Calculated properties

CaPdBi$_2$ (space group P4/nmm, tetragonal) | HSE06 with spin-orbit coupling | HSE06 band gap reduction due to spin-orbit coupling 0.00 eV
Hg$_3$Bi$_4$Sb$_2$ (space group P$\bar{3}$m1, trigonal) | HSE06 with spin-orbit coupling | HSE06 band gap reduction due to spin-orbit coupling 0.00 eV
Bi$_8$Se$_3$ (space group R$\bar{3}$m, rhombohedral) | HSE06 with spin-orbit coupling | HSE06 band gap reduction due to spin-orbit coupling 0.00 eV
Hg$_2$SnSiAs$_4$ (space group I$\bar{4}$, tetragonal) | HSE06 with spin-orbit coupling | HSE06 band gap reduction due to spin-orbit coupling 0.00 eV